Within r²SCAN with semicore states, an O atom (bonded to 2 In, 1 Ga and 1 Zn at 1.91 to 2.19 Å) in non-crystalline In–Ga–Zn oxide with [In]:[Ga]:[Zn] = 2:1:1 (non-defective cell, melt-quench realization 5) (remark: such values missed their lab check; a learned potential made the glass) is found to have a quadrupole coupling C_Q of ¹⁷O of 1.89 MHz. An O atom (bonded to 1 In and 2 Zn at 1.87 to 2.05 Å) in amorphous InGaZnO4 of low density (4.75 g/cm³) (defect-free, quenched sample 2) was studied in r²SCAN with semicore states (remark: such values missed their lab check; a learned potential made the glass), where its quadrupole coupling C_Q of ¹⁷O equals 6.25 MHz.